ClHfS2Tl in P21/m, (100) surface, 16.0 Å thick film by MS1 (remark: doubtful: it includes the strain energy of another functional's geometry) → surface formation energy 0.13 J/m²
NbW in P4/nmm, (110) surface, 11.2 Å film by MACE-MPA-0 (machine-learned potential) → surface formation energy 3.14 J/m²
MgScZr2 in Pmm2, (110) surface, 7.7 Å thick film by HSE06 hybrid DFT (remark: doubtful: it includes the strain energy of another functional's geometry) → surface formation energy 1.46 J/m²
AgCu in P4/nmm, (001) surface, 14.0 Å film by EAM (force field) → surface formation energy 0.93 J/m²
Cs2NiPo2 in Immm, (100) surface, 7.9 Å thick film by DFT (PBEsol) → surface formation energy 0.37 J/m²
Bi2CuY in P4/nmm, (100) surface, 4.5 Å thick film by r2SCAN meta-GGA → surface formation energy 0.53 J/m²
Cd2O4Si in Fddd, (001) surface, 8.9 Å thick film by MACE-MPA-0 (machine-learned potential) → surface formation energy 0.75 J/m²
Zr4Ag in I4/mmm, (001) surface, 10.6 Å film by MS-PBEl (remark: doubtful: it includes the strain energy of another functional's geometry) → surface formation energy 1.41 J/m²
C2Ge2Si3Sn in Fmm2, (110) surface, 9.8 Å thick film by r2SCAN meta-GGA → surface formation energy 0.85 J/m²
MgO4Os in Cmmm, (010) surface, 9.7 Å thick film by HSE12+SOC (remark: doubtful: it includes the strain energy of another functional's geometry) → surface formation energy 0.75 J/m²
Fe5Ir in Cmmm, (100) surface, 8.1 Å film by SevenNet-0 (machine-learned potential) → surface formation energy 1.84 J/m²
RbSb in P21/c, (010) surface, 14.3 Å thick film by SevenNet-0 (machine-learned potential) → surface formation energy 0.19 J/m²